compound	symmetry	case	functional	remark	E_form [eV]
trigonal Pt₃TeSSe₄	P3	neutral Pt-on-Se antisite defect (Pt_Se) (site 2 of 2), 27-atom cell, from the pure elements	DFT (LDA)	doubtful: it includes the strain energy of another functional's geometry	1.41
MgSnAt₄	-	neutral vacancy on the At sublattice (V_At) (next to 1 Mg and 2 Sn) in a sheet, 36-atom cell, from the pure elements	rMS-RPBEl	doubtful: it includes the strain energy of another functional's geometry	2.17
tetragonal Ba₂Ag₃ZnAl₄	P-4m2	neutral vacancy on the Al sublattice (V_Al) (site 1 of 3), 30-atom cell, from the pure elements	DFT-HSE06	doubtful: it includes the strain energy of another functional's geometry	0.77
trigonal GdH₃	-	neutral vacancy on the H sublattice (V_H) (9-fold site), 24-atom cell, Gd-rich	DFT-HSE06	doubtful: it includes the strain energy of another functional's geometry	0.03
cubic TiV₂	Fd-3m	neutral vacancy on the vanadium sublattice (v_V), 24-atom cell, Ti-rich	optB88-vdW	doubtful: it includes the strain energy of another functional's geometry	0.82
monoclinic Zn₆SeTe₅	Pm	neutral Zn-on-Te antisite defect (Zn_Te) (site 2 of 5), 24-atom cell, from the pure elements	r²SCAN+SOC	doubtful: it includes the strain energy of another functional's geometry	3.59
monoclinic InSeS	P2₁/c	neutral vacancy on the Se sublattice (V_Se), 24-atom cell, from the pure elements	DFT-r2SCAN	-	1.04
rhombohedral GaAl₇As₄Sb₄	R3	neutral Ga-on-As antisite defect (Ga_As) (next to 3 Al and 1 Ga), 32-atom cell, from the pure elements	SevenNet-0 (machine-learned potential)	-	0.98
HgZn2SSe2	P3m1	neutral S-on-Se antisite (next to 3 Hg and 1 Zn), 24-atom cell, from the pure elements	AM05	doubtful: it includes the strain energy of another functional's geometry	-0.03
cubic ZrRuCoGa	F-43m	neutral Zr-on-Ga antisite defect (Zr_Ga), 32-atom cell, from the pure elements	PET-MAD-S 1.6 (machine-learned potential)	-	0.47
Bi4SeS2	R-3m	neutral Se vacancy, 28-atom cell, from the pure elements	rev-vdW-DF2	-	2.18
tetragonal ScTi₂Al₄	I4/mmm	neutral Sc self-interstitial (Scᵢ), 28-atom cell, from the pure elements	AM05	doubtful: it includes the strain energy of another functional's geometry	1.95
rhombohedral YSc₂GaN₄	R3m	neutral Y-on-Sc antisite defect (Y_Sc) (site 3 of 4), 48-atom cell, from the pure elements	DFT-PBEsol	-	0.54
tetragonal Nb₂Ir₉Rh	P4/mmm	neutral vacancy on the Ir sublattice (V_Ir) (site 4 of 4), 48-atom cell, from the pure elements	DFT-r2SCAN	-	2.42
triclinic TaNb₅As₂P₄	P1	neutral vacancy on the P sublattice (V_P) (site 3 of 4), 48-atom cell, from the pure elements	DFT-HSE06	doubtful: it includes the strain energy of another functional's geometry	4.67
hexagonal HfZrCGe	P-6m2	neutral vacancy on the Ge sublattice (V_Ge) (next to 6 Zr), 32-atom cell, from the pure elements	DFT-r2SCAN	doubtful	2.18
Mg2CdZnO4	P4/mmm	neutral Mg vacancy (site 1 of 2), 32-atom cell, from the pure elements	DFT-PBEsol	-	7.20
FrRb2Au3	P4/mmm	neutral Au vacancy (next to 6 Au and 8 Rb), 24-atom cell, from the pure elements	DFT-PBEsol	-	-0.19
monoclinic InGa₄AsSb₄	Cm	neutral Cu interstitial (Cuᵢ), 30-atom cell, from the pure elements	DFT-PBEsol	doubtful	1.25
triclinic In₃Al₃PAs₅	P1	neutral Al self-interstitial (Alᵢ), 36-atom cell, from the pure elements	r²SCAN+rVV10	doubtful	3.45
ScCu4In3O8	P2/m	neutral Sc-on-Cu antisite (site 2 of 2), 32-atom cell, from the pure elements	SevenNet-0 (machine-learned potential)	-	-3.09
tetragonal Ca₂IrCuN	P4/mmm	neutral vacancy on the Ir sublattice (V_Ir), 30-atom cell, from the pure elements	PET-MAD-S 1.6 (machine-learned potential)	-	2.09
orthorhombic CaAu₂Zn₅	Immm	neutral Au-on-Zn antisite defect (Au_Zn) (10-fold site), 24-atom cell, from the pure elements	DFT-r2SCAN	-	-0.27
HfTa2WSi2	Fmm2	neutral Si-on-Ta antisite, 36-atom cell, from the pure elements	PET-OMAD-S (machine-learned potential)	-	1.64